First-principles data

Crystal	Case	Method	Remark	Result
β-phase Si<sub>3</sub>N<sub>4</sub> (0001) facet with areal densities [Si-H] = 6.0 nm⁻² and [NH] = 6.0 nm⁻²	tricarbonyl(2,3-dimethylbutadiene)ruthenium adsorbed, cell footprint 1.50 nm²	transition-state theory on ωB97M-V//r²SCAN+rVV10	not checked against measurements	lg(k<sub>des</sub>/s⁻¹), molecular desorption, T = 150 °C 10.9; lg(k<sub>des</sub>/s⁻¹), molecular desorption, T = 250 °C 12.3
bare Cu(111)	(1-ethyl-1,4-cyclohexadiene)(ethylbenzene)ruthenium adsorbed on a full inhibitor layer of acetylacetone (enol) (bound by Hacac → C5H7O2* + ½ H2; 2.7 per nm²), 1.48 nm² cell	transition-state theory on r²SCAN+rVV10	not checked against measurements; with estimated vibrations	lg(k<sub>des</sub>/s⁻¹), molecular desorption, T = 150 °C 12.1